{"compound": "Nb", "space_group": "Im-3m", "system": "pair of hydrogen and nitrogen interstitials, 3.38 Å pair in a 108-site cell, first shells of 4 Nb for H and 6 Nb for N, 1 host atom common to both", "method": "r²SCAN", "change in the relaxation volume on pairing [Å³]": -0.2, "largest displacement of a host atom [Å]": 0.40, "Bader charge of H [e]": -0.68, "shortest H-Nb distance [Å]": 1.91, "Bader charge of N [e]": -1.71, "shortest N-Nb distance [Å]": 2.04}
{"compound": "Co", "space_group": "Fm-3m", "system": "Mn-F pair (Mn on Co's site and F off-centre on a vacant Co site), 108-site supercell, 2.94 Å apart, on lattice sites 2.48 Å apart, sharing no host neighbours, F beside 4 Co", "method": "r²SCAN", "change in the relaxation volume on pairing [Å³]": 0.4, "largest displacement of a host atom [Å]": 0.11, "Bader charge of Mn [e]": 0.53, "shortest Mn-Co distance [Å]": 2.51, "displacement of Mn off the lattice site [Å]": 0.09, "Bader charge of F [e]": -0.75}
{"compound": "Al1 Ru1", "space_group": "Pm-3m", "system": "defect pair of interstitial oxygen and off-center fluorine substituting for ruthenium, CsCl type structure, 108-site supercell, 2.60 Å apart, sharing no host neighbours, F beside 2 Al, O beside 2 Al", "method": "r²SCAN", "change in the relaxation volume on pairing [Å³]": -1.4, "largest displacement of a host atom [Å]": 0.31, "Bader charge of F [e]": -0.92, "shortest F-Al distance [Å]": 1.97, "displacement of F off the lattice site [Å]": 0.92, "Bader charge of O [e]": -1.42}
{"compound": "elemental ruthenium", "space_group": "P6₃/mmc", "system": "Cu-Cl complex (substitutional Cu and off-center substitutional Cl on two Ru sites), 96-site supercell, 3.50 Å apart, on lattice sites 3.79 Å apart, sharing 2 host neighbours, Cl beside 3 Ru", "method": "r²SCAN", "change in the relaxation volume on pairing [Å³]": 0.0, "largest displacement of a host atom [Å]": 0.08, "Bader charge of Cu [e]": 0.05, "shortest Cu-Ru distance [Å]": 2.64, "displacement of Cu off the lattice site [Å]": 0.01, "Bader charge of Cl [e]": -0.47}